{"formula": "α-quartz SiO2(0001) with 9.7 F per nm²", "case": "C atom (bonded to 3 H and O) of intact adsorbed MeOH, coverage 0.70 per nm²", "xc": "r2SCAN+rVV10", "bond length C-H [Å]": 1.09, "bond length C-O [Å]": 1.44, "height above the adsorbate-free surface's top heavy atom [Å]": 1.6}